{"compound": "a-In-Ga-Zn-O (In:Ga:Zn = 3:1:2) containing an O_i defect", "system": "charge -1, with O bonded to Zn at 1.96 Å, In at 2.15 Å", "method": "r2SCAN", "remark": "a learned potential made the glass; a lower form of another sort isn't counted; the holes would rather be in the valence band", "Bader charge of that O [e]": -0.81}
{"compound": "a-In-Ga-Zn-O (In:Ga:Zn = 2:1:3) containing an O_i defect", "system": "charge -1, with O bonded to Zn at 2.00 Å, In at 2.22 Å, In at 2.28 Å, In at 2.40 Å", "method": "r2SCAN", "remark": "a learned potential made the glass", "Bader charge of that O [e]": -1.03}